First-principles data

Formula & Space group & Method & Debye characteristic temperature from elastic data [K] \\
\hline
Ag$_4$V & No. 12 & PET-OMat-S (machine-learned potential) & 229.5 \\
BaInGeH & P3m1 & DFT-PBEsol & 273.4 \\
HgMg$_3$O$_4$ & No. 65 & DFT-PBEsol & 448.1 \\
AlGa$_3$P$_2$Sb$_2$ & No. 156 & DFT-PBEsol & 320.7 \\
CdPb$_4$Se$_2$Te$_3$ & No. 160 & DFT-PBEsol & 174.0 \\
BaNa$_4$As$_2$ & No. 166 & SG4 & 250.7 \\
LiIrSe2 & P-3m1 & DFT-PBEsol & 280.0 \\
MoNbTiSi & No. 99 & DFT-HSE06 & 477.6 \\